Calculated properties

Formula, Symmetry, System, Functional, Remark, Computed bandgap energy [eV], measured
SnSi5N8, Pm, -, PBEsol, -, 2.95, -
CrP2, -, "(100) slab, ~7 Å thick, outermost Cr replaced by Mo", LDA, -, 0.00, -
YbNi2Sn, Pm-3m, -, HISS, -, 0.00, -
HfZrBr4Cl2, C2, -, r2SCAN+D3(BJ), doubtful: the gap is so narrow that the bands may be crossed or inverted, 0.04, -
CaGa2SiN4, I-42m, "(100) surface, 4.9 Å film", HSE06, -, 1.20, -
CaCu2S2(11-20) surface, "P-3m1, trigonal", 3.8 Å thick, HSE06, -, 2.38, -
NaAlSe2(1 1 0) surface, "I-42d, tetragonal", 7.0 Å thick, GW (G0W0@r2SCAN), -, 4.97, -
Ta5Nb4Ru, P4/mmm, -, HSE06, -, 0.00, -
full-Heusler ZrNi2Sn(1 1 0) surface, -, 8.8 Å thick, HSE06, -, 0.00, "bulk ZrNi2Sn (Heusler, Fm-3m): band gap = 0 eV (a metal, no gap)"
RhAsS, Pmn21, -, HSE06, -, 0.84, RhAsS (phase not stated): band gap = 1.2 eV
KCNSe, P21/c, "(010) surface, 3.7 Å film", HSE06, -, 4.46, -
Hf3NbCN2(1 0 0) surface, "I4mm, tetragonal", 4.5 Å thick, HSE06, -, 0.00, -
Sr2AsCl(11-20) surface, "R-3m, rhombohedral", 6.7 Å thick, r2SCAN+SOC, -, 0.74, -
Sc2Ti2Sn2O(1 0 0) surface, "I4/mmm, tetragonal", 10.3 Å thick, HISS, -, 0.00, -
LuPo(1 1 0) surface, "Fm-3m, cubic", 13.0 Å thick, HSE06, -, 0.00, -
La2Pd3PtAgGa3, "Cm, monoclinic", -, HSE06, -, 0.00, -
CaZnAsH(11-20) surface, "R-3m, rhombohedral", 6.1 Å thick, HISS, -, 1.86, -
MAX-phase Ti2AlN, -, -, r2SCAN, -, 0.00, "band gap = 0 eV (MAX phase, a metal, no gap)"
SrTe3(1 0 0) surface, "P-42_1m, tetragonal", 15.5 Å thick, HSE06, -, 1.48, -
ordered In0.5Ga0.5S, "Cm, monoclinic", "atomically thin sheet, layer count 1", HSE03, -, 2.53, -
NiAu2Sb6(11-20) surface, "P-31m, trigonal", 6.8 Å thick, PBEsol+DMFT, -, 0.00, -
Hf2RuSi2(1 0 0) surface, "P4/mbm, tetragonal", 15.6 Å thick, HSE06, -, 0.00, -
Sb5Se5S2(1 0 0) surface, "C2/m, monoclinic", 13.1 Å thick, r2SCAN, -, 0.00, -
Ir7Rh2(0001) surface, "P-31m, trigonal", 13.2 Å thick, HSE06, -, 0.00, -
Y3Co2(10-10) surface, "P-3m1, trigonal", 11.9 Å thick, HSE06, -, 0.00, -
Ba4P2O(1 1 0) surface, "Cmce, orthorhombic", 16.2 Å thick, HSE06, -, 1.50, -
TaMn(1 1 0) surface, "Pm-3m, cubic", 12.8 Å thick, r2SCAN+rVV10, -, 0.00, -
Zr4GaSnC2(11-20) surface, "P-6m2, hexagonal", 6.6 Å thick, PBEsol, -, 0.00, -
AcBr2I(1 1 0) surface, "Cmcm, orthorhombic", 8.9 Å thick, HISS, -, 4.21, -
RhTaO4, "P2/c, monoclinic", -, BEEF-vdW, -, 0.69, -
YIrSn(0 0 1) surface, "Pnma, orthorhombic", 11.9 Å thick, PBEsol, -, 0.00, -
Hf2Ta2CN3, "P-3m1, trigonal", -, HSE06, -, 0.00, -